Crystal & Case & Method & Remark & Energy relative to AcB CaB stacking [meV per unit cell] & vdW gap d_vdW (atomic plane to atomic plane) [Å] \\
\hline
a bilayer of SnSSe (S-Sn-Se from the bottom) on SnSSe (Se-Sn-S from the bottom) midway between AcB CaB and AcB AbC stacking & sites lettered from the bottom, anions in capitals & r²SCAN+rVV10 & not checked against measurements & 19.09 & 3.156 \\
bilayer of BiTeBr (Te-Bi-Br from the bottom) on BiTeBr (Br-Bi-Te from the bottom) in AcB BcA stacking & sites lettered from the bottom, anions in capitals & DFT (LDA) & not checked against measurements & 121.84 & 3.877 \\